compound & space group & theory & remark & result \\
\hline
AgCuZnSiTe4 & #82 & r2SCAN & - & hole eff. mass (directional harmonic avg.) 0.180 m_0 \\
InGa3Te3Se & #156 & r2SCAN+D3(BJ) & - & hole eff. mass (directional harmonic avg.) 0.234 m_0 \\
NaBaScWO6 & #216 & r2SCAN & doubtful & hole eff. mass (directional harmonic avg.) 1.577 m_0 \\
BeZnCd4S6 & #8 & r2SCAN & - & hole eff. mass (directional harmonic avg.) 0.475 m_0; highest phonon frequency at q = 0 for the cell used in the calculation 484.4 cm^-1; alloy formation enthalpy from the Cmc21 parent compounds BeCd2S3 and ZnCd2S3 3.411 meV atom⁻¹ \\
CaMgTe2 & #166 & TASK & - & hole eff. mass (directional harmonic avg.) 0.415 m_0 \\
Sr4GeSn & #166 & LDA & doubtful: the gap is so narrow that the bands may be inverted & hole eff. mass (directional harmonic avg.) 0.449 m_0 \\
NaCdP & #194 & r2SCAN+rVV10+SOC & - & hole eff. mass (directional harmonic avg.) 0.159 m_0 \\
InGaAl3P5 & #160 & r2SCAN+rVV10 & - & hole eff. mass (directional harmonic avg.) 0.359 m_0 \\
MgSnS2 & P63mc & TASK & - & hole eff. mass (directional harmonic avg.) 0.868 m_0 \\
RbGaBrCl2 & #1 & LDA & doubtful & hole eff. mass (directional harmonic avg.) 2.155 m_0 \\
TiSeHI & #160 & r2SCAN+D3(BJ) & - & hole eff. mass (directional harmonic avg.) 1.276 m_0 \\
CsRb2InCl4 & #10 & HSE06 & doubtful & hole eff. mass (directional harmonic avg.) 2.488 m_0 \\
LuLaN2 & R-3m & MS0 & - & hole eff. mass (directional harmonic avg.) 0.444 m_0 \\
Ge2AlTaO6 & #166 & AM05 & - & hole eff. mass (directional harmonic avg.) 0.658 m_0 \\
Y2C3N6 & C2/m & PBEsol & doubtful & hole eff. mass (directional harmonic avg.) 1.456 m_0 \\
BeGePAs & Cc & r2SCAN & - & hole eff. mass (directional harmonic avg.) 0.231 m_0 \\
Ca5SeS3Te & #8 & rev-vdW-DF2 & - & hole eff. mass (directional harmonic avg.) 0.480 m_0 \\
Rb2HgSe2 & #139 & SOGGA11 & doubtful & hole eff. mass (directional harmonic avg.) 1.521 m_0 \\
CsRb2KF4 & #44 & r2SCAN & doubtful & hole eff. mass (directional harmonic avg.) 3.445 m_0 \\
KNaSe & #129 & GAM & doubtful & hole eff. mass (directional harmonic avg.) 0.881 m_0 \\
Li2ZnSiTe4 & #121 & LAK & doubtful & hole eff. mass (directional harmonic avg.) 0.881 m_0 \\
Hf2SnS5Se & #156 & HLE16 & - & hole eff. mass (directional harmonic avg.) 0.408 m_0 \\
LiHg2TlSe4 & #121 & HISS & - & hole eff. mass (directional harmonic avg.) 0.259 m_0 \\
RbScZnBrCl5 & P1 & PBEsol & doubtful & hole eff. mass (directional harmonic avg.) 3.393 m_0 \\